First-principles data

At the r2SCAN+rVV10 level, the (0001) surface plane of Na2Sr7O8 (P-3m1) shows a χ (semilocal DFT) of -1.28 eV and a semi-local DFT ionization potential (IP) of 2.60 eV.